a collision-limit estimate on r2SCAN-D4//PBE0-D3(BJ) with Lindemann falloff run on gas-phase reaction TiBr3 → TiBr2 + Br (remark: not checked against measurements) finished: log10 of the upper limit to the rate constant in s⁻¹ at 300 °C in 100 Pa of N2 = -21.1
a collision-limit estimate on PBE0-D3(BJ) with Lindemann falloff run on gas-phase reaction Al(CH3CH(CH2)CH3)2(Me-amd) → Al(CH3CH(CH2)CH3)(Me-amd)(CH2) + CH3CHCH3, Me-amd: N,N'-dimethylacetamidinate (remark: not checked against measurements) finished: log10 of the upper limit to the rate constant in s⁻¹ at 300 °C in 100 Pa of N2 = -8.3
a collision-limit estimate on r2SCAN-D4//PBE0-D3(BJ) with Lindemann falloff run on gas-phase reaction cyclo[C(CCH)CHCHCHCHCH] → cyclo[C(CCH)CHCCHCHCH] + H (remark: not checked against measurements) finished: log10 of the upper limit to the rate constant in s⁻¹ at 300 °C in 100 Pa of N2 = -23.6
a collision-limit estimate on r2SCAN-D4//PBE0-D3(BJ) with Lindemann falloff run on the gas-phase reaction Al(C2H5)F2 → Al(CH2)F2 + CH3 (remark: not checked against measurements) finished: log10 of the upper limit to the rate constant in s⁻¹ at 300 °C in 100 Pa of N2 = -10.2
a collision-limit estimate on r2SCAN-D4//PBE0-D3(BJ) with Lindemann falloff run on gas-phase reaction Al(C2H5)2Br → Al(C2H5)2 + Br (remark: not checked against measurements) finished: log10 of the upper limit to the rate constant in s⁻¹ at 300 °C in 100 Pa of N2 = -22.8
a collision-limit estimate on r2SCAN-D4//PBE0-D3(BJ) with Lindemann falloff run on the gas-phase reaction SiF2(CH3)2 → SiF2(CH2)(CH3) + H (remark: not checked against measurements) finished: log10 of the upper limit to the rate constant in s⁻¹ at 300 °C in 100 Pa of N2 = -19.9
a collision-limit estimate on ωB97M(2)//PBE0-D3(BJ) with Lindemann falloff run on gas-phase reaction CoCp(CO)2 → Co(CO)2 + Cp (remark: not checked against measurements; far from the other functionals) finished: log10 of the upper limit to the rate constant in s⁻¹ at 300 °C in 100 Pa of N2 = -23.6
a collision-limit estimate on PBE0-D3(BJ) with Lindemann falloff run on gas-phase reaction cyclo[C(CH(CH3)2)CH2CH2CH(CH3)CH2CH] → cyclo[C(CHCH3)CH2CH2CH(CH3)CH2CH] + CH3 (remark: not checked against measurements) finished: log10 of the upper limit to the rate constant in s⁻¹ at 300 °C in 100 Pa of N2 = -7.6
a collision-limit estimate on PBE0-D3(BJ) with Lindemann falloff run on gas-phase reaction Al(iPr-amd)(CH3)2 → Al(CH3)2 + iPr-amd, iPr-amd: N,N'-diisopropylacetamidinate (remark: not checked against measurements) finished: log10 of the upper limit to the rate constant in s⁻¹ at 300 °C in 100 Pa of N2 = -24.4
a collision-limit estimate on PBE0-D3(BJ) with Lindemann falloff run on gas-phase reaction Al(CH2CHCH2)I2 → AlI2 + CH2CHCH2 (remark: not checked against measurements) finished: log10 of the upper limit to the rate constant in s⁻¹ at 300 °C in 100 Pa of N2 = -4.1
transition-state theory on PBE0-D3(BJ) with Lindemann falloff run on gas-phase reaction Sc(N(CH3)2)3 → Sc(CH3NCH2)(N(CH3)2) + HN(CH3)2 (remark: the same calculation in ωB97M-V missed its lab check on main-group rates; the saddle lies below the separated products) finished: log10 of the upper limit to the rate constant in s⁻¹ at 300 °C in 100 Pa of N2 = -3.2
a collision-limit estimate on ωB97M-V//PBE0-D3(BJ) with Lindemann falloff run on gas-phase reaction MoCl4 → MoCl3 + Cl (remark: not checked against measurements) finished: log10 of the upper limit to the rate constant in s⁻¹ at 300 °C in 100 Pa of N2 = -13.3
a collision-limit estimate on PBE0-D3(BJ) with Lindemann falloff run on gas-phase reaction CH3CH(CH3)NCHCHO → CH3CHNCHCHO + CH3 (remark: not checked against measurements) finished: log10 of the upper limit to the rate constant in s⁻¹ at 300 °C in 100 Pa of N2 = -5.7
a collision-limit estimate on ωB97M-V//PBE0-D3(BJ) with Lindemann falloff run on the gas-phase reaction HfF3 → HfF2 + F (remark: not checked against measurements) finished: log10 of the upper limit to the rate constant in s⁻¹ at 300 °C in 100 Pa of N2 = -43.6
a collision-limit estimate on CCSD(T)//PBE0-D3(BJ) with Lindemann falloff run on gas-phase reaction Al(N(CH3)2)I2 → Al(N(CH3)2)I + I (remark: not checked against measurements) finished: log10 of the upper limit to the rate constant in s⁻¹ at 300 °C in 100 Pa of N2 = -14.2
a collision-limit estimate on PBE0-D3(BJ) with Lindemann falloff run on gas-phase reaction AlFI2 → AlFI + I (remark: not checked against measurements) finished: log10 of the upper limit to the rate constant in s⁻¹ at 300 °C in 100 Pa of N2 = -16.0
a collision-limit estimate on CCSD(T)//PBE0-D3(BJ) with Lindemann falloff run on gas-phase reaction WOI → WO + I (remark: not checked against measurements; spin-orbit coupling is treated only roughly; a ground state's spin is unsure) finished: log10 of the upper limit to the rate constant in s⁻¹ at 300 °C in 100 Pa of N2 = -16.9
a collision-limit estimate on ωB97M(2)//PBE0-D3(BJ) with Lindemann falloff run on gas-phase reaction AlH(CH3)F → AlHF + CH3 (remark: not checked against measurements) finished: log10 of the upper limit to the rate constant in s⁻¹ at 300 °C in 100 Pa of N2 = -15.1
a collision-limit estimate on PBE0-D3(BJ) with Lindemann falloff run on gas-phase reaction IrH(PF3)4 → Ir(PF3)4 + H (remark: not checked against measurements) finished: log10 of the upper limit to the rate constant in s⁻¹ at 300 °C in 100 Pa of N2 = -12.7
a collision-limit estimate on ωB97M(2)//PBE0-D3(BJ) with Lindemann falloff run on gas-phase reaction Co(iPr-amd)2 → Co(CH3CH(CH3)NC(CH3)NCHCH3)(iPr-amd) + CH3, iPr-amd: N,N'-diisopropylacetamidinate (remark: not checked against measurements; a ground state's spin is unsure) finished: log10 of the upper limit to the rate constant in s⁻¹ at 300 °C in 100 Pa of N2 = -8.8
a collision-limit estimate on ωB97M-V//PBE0-D3(BJ) with Lindemann falloff run on gas-phase reaction CH3CCN(CH3)CH3 → CH3CCNCH3 + CH3 (remark: not checked against measurements) finished: log10 of the upper limit to the rate constant in s⁻¹ at 300 °C in 100 Pa of N2 = -5.8
a collision-limit estimate on r2SCAN-D4//PBE0-D3(BJ) with Lindemann falloff run on gas-phase reaction MoOCl3 → MoCl3 + O (remark: not checked against measurements) finished: log10 of the upper limit to the rate constant in s⁻¹ at 300 °C in 100 Pa of N2 = -39.1
a collision-limit estimate on ωB97M-V//PBE0-D3(BJ) with Lindemann falloff run on gas-phase reaction IrO2 → IrO + O (remark: not checked against measurements; spin-orbit coupling is treated only roughly) finished: log10 of the upper limit to the rate constant in s⁻¹ at 300 °C in 100 Pa of N2 = -37.7
a collision-limit estimate on CCSD(T)//PBE0-D3(BJ) with Lindemann falloff run on gas-phase reaction Mo(CH2CHCH2)Cp(CO)2 → MoCp(CO)2 + CH2CHCH2 (remark: not checked against measurements; a ground state's spin is unsure; the program warned about an electronic state) finished: log10 of the upper limit to the rate constant in s⁻¹ at 300 °C in 100 Pa of N2 = -11.7
a collision-limit estimate on ωB97M(2)//PBE0-D3(BJ) with Lindemann falloff run on gas-phase reaction cyclo[C(CH2CH3)CH2CH2CHCHCH] → cyclo[C(CH2CH3)CH2CHCHCHCH] + H (remark: not checked against measurements) finished: log10 of the upper limit to the rate constant in s⁻¹ at 300 °C in 100 Pa of N2 = -12.3
a collision-limit estimate on ωB97M(2)//PBE0-D3(BJ) with Lindemann falloff run on gas-phase reaction Ru(cymene)(tmm) → Ru(cymene) + tmm, cymene: p-cymene, tmm: trimethylenemethane (remark: not checked against measurements; far from the other functionals; a species has a lower, rearranged form) finished: log10 of the upper limit to the rate constant in s⁻¹ at 300 °C in 100 Pa of N2 = -29.7
a collision-limit estimate on ωB97M-V//PBE0-D3(BJ) with Lindemann falloff run on gas-phase reaction WBr3 → WBr2 + Br (remark: not checked against measurements; a ground state's spin is unsure) finished: log10 of the upper limit to the rate constant in s⁻¹ at 300 °C in 100 Pa of N2 = -18.6
a collision-limit estimate on r2SCAN-D4//PBE0-D3(BJ) with Lindemann falloff run on gas-phase reaction Ta((CH3)3CN)(N(CH3)2)3 → Ta((CH3)3CN)(N(CH3)2)2 + N(CH3)2 (remark: not checked against measurements) finished: log10 of the upper limit to the rate constant in s⁻¹ at 300 °C in 100 Pa of N2 = -11.6
transition-state theory on PBE0-D3(BJ) with Lindemann falloff run on gas-phase reaction BH2N(C(CH3)(NCH(CH3)2))(CH(CH3)2) → CH3CH(CH3)NC(CH3)NC(CH3)CH3 + BH3 (remark: the same calculation in ωB97M-V missed its lab check on main-group rates; the saddle lies below the separated products) finished: log10 of the upper limit to the rate constant in s⁻¹ at 300 °C in 100 Pa of N2 = -4.9
a collision-limit estimate on PBE0-D3(BJ) with Lindemann falloff run on gas-phase reaction ZrBr3 → ZrBr2 + Br (remark: not checked against measurements; a ground state's spin is unsure) finished: log10 of the upper limit to the rate constant in s⁻¹ at 300 °C in 100 Pa of N2 = -25.8
a collision-limit estimate on r2SCAN-D4//PBE0-D3(BJ) with Lindemann falloff run on gas-phase reaction Zn(N(CH3)2)(C2H5) → Zn(N(CH3)2) + C2H5 (remark: not checked against measurements) finished: log10 of the upper limit to the rate constant in s⁻¹ at 300 °C in 100 Pa of N2 = -4.8
a collision-limit estimate on ωB97M-V//PBE0-D3(BJ) with Lindemann falloff run on gas-phase reaction Ru(CH2CHCHCH2)(CO)3 → Ru(CH2CHCHCH2)(CO)2 + CO (remark: not checked against measurements) finished: log10 of the upper limit to the rate constant in s⁻¹ at 300 °C in 100 Pa of N2 = 3.8